According to r²SCAN+rVV10//rev-vdW-DF2, CHCHC adsorbed on the (110) facet of Al3Ta with Al as the terminating layer (remark: the same calculation in rev-vdW-DF2 missed its lab check) has a ΔE_form (ref. CH4(g) and H2(g)) of 4.31 eV.
According to optB88-vdW//rev-vdW-DF2, CH2CCCHCHCH/Rh(211) (remark: the same calculation in rev-vdW-DF2 missed its lab check) has a ΔE_form (ref. CH4(g) and H2(g)) of 5.32 eV.
According to rev-vdW-DF2, CHCHCHCHCHCH/W(110) (remark: this method missed its lab check) has a ΔE_form (ref. CH4(g) and H2(g)) of 3.38 eV.
According to DFT-r2SCAN, an interstitial O2 molecule in amorphous In-Ga-Zn oxide (In:Ga:Zn = 1:1:2) (at a site beside a void where it rests at charge 0 as a triplet O2 molecule, with O bonded to no metal, and O bonded to no metal, Fermi level at the conduction band minimum, against O2 gas) (remark: a learned potential made the glass; not checked against measurements, and a related check on crystals missed; without dispersion; one site in one model) has a formation energy of the defect in the 0 charge state of 0.09 eV, a formation energy of the defect in the -1 charge state of -0.58 eV and a formation energy of the defect in the -2 charge state of -0.62 eV.